DFT results

With B3PW91, we obtain for GaBPSb in No. 156 a theoretical smallest direct gap of 2.043 eV. With GGA-PBEsol, we obtain for zinc-blende AlP a theoretical smallest direct gap of 3.133 eV. Measurements on AlP (F-43m) find a smallest direct gap of 3.62 eV.